We ran DFT (PBEsol) on monoclinic Ir3Zn7 (C2/m, monoclinic) (remark: without LO-TO splitting) and found that its maximum zone-center phonon frequency (no LO-TO splitting) is 239 1/cm.

We ran DFT (r2SCAN) on monoclinic Pd4Sc2Zn3 (C2/m, monoclinic) and found that its formation enthalpy is -0.74 eV/atom.

We ran MS-PBEl on the (100) surface of Cu3Sn (I4/mmm) (9.6 Å film) and found that its work function is 4.40 eV.

We ran Stillinger-Weber (force field) on orthorhombic ordered CdSe0.25S0.75 (Amm2, orthorhombic) and found that its incompressibility is 58 GPa.

We ran DFT (r2SCAN) on the (0001) surface plane of rhombohedral Ag6Al (R-3, rhombohedral) (9.3 Å thick) and found that its surface energy is 0.95 J m⁻².

We ran hybrid DFT (HSE06) on trigonal Al2Ge2Yb (P-3m1, trigonal) and found that its average DOS within approximately ±0.2 eV of the Fermi level is 0.110 states/eV per atom.

When a neutral boron vacancy defect in tetragonal B2FeTa2 (P4/mbm, tetragonal) (30-atom supercell, referenced to the pure elements) is calculated with hybrid DFT (HSE06) (remark: doubtful: it includes the strain energy of another functional's geometry), the ΔE_f is 3.34 eV.

We ran DFT (r2SCAN) on a neutral yttrium vacancy defect in hexagonal Co3GeY2 (P6_3/mmc, hexagonal) (36-atom supercell) and found that its average nearest-neighbor outward relaxation at the defect site is -0.048 Å and its largest displacement of a host atom is 0.851 Å.

We ran hybrid DFT (HSE06) on a palladium atom occupying a platinum lattice site in L12 AlPt3 (1 in every 24 substituted) and found that its substitutional energy is 0.17 eV.

We ran DFT (PBEsol) on a zinc atom occupying an aluminum lattice site in MoSi2-type AlAu2 (1 in every 16 substituted) and found that its substitutional energy is 0.66 eV.

When rhombohedral Ag3Co3Cu2 (R3m, rhombohedral) is calculated with DFT (PBEsol), the average DOS within approximately ±0.4 eV of the Fermi level is 0.725 states/eV per atom, the spin polarisation in the vicinity of the Fermi level is -57.67 % and the max. atomic spin moment m_s is 1.730 Bohr magnetons.

When the (100) surface plane of tetragonal Ag2GeMgO4 (I-4, tetragonal) (12.5 Å thick) is calculated with hybrid DFT (HSE06), the computed minimum direct band gap is 1.779 eV.